At the HSE06 level, KSbSe2 [P-1] shows a calculated band gap of 2.09 eV. According to PBEsol+DMFT at 600 K with a fixed double counting, IrNi5Co [P1] has a magnetic ions' share of the states at the poorer edge of the gap by DMFT, taken as 0 if there is no gap or a wide band sets it of 0.0 %.